When SiHMe3 adsorbed on α-cristobalite SiO2(101) with 2.4 OSiMe3 and 2.4 OH per nm² (coverage 0.61 per nm², intact) is calculated with RPBE-D3//r²SCAN+rVV10 (remark: not checked against measurements; distant slab atoms move, so it may depend on the cell's size; one of several forms of this termination), the electronic adsorption energy ΔE_ads, exothermic negative is -0.41 eV.
We ran rev-vdW-DF2 on the reaction CH₂CCH₂* + O* → CH₂CCH* + OH* on the Ir(211) surface (remark: this method missed its lab check) and found that its activation energy relative to the separately adsorbed reactants is 1.77 eV.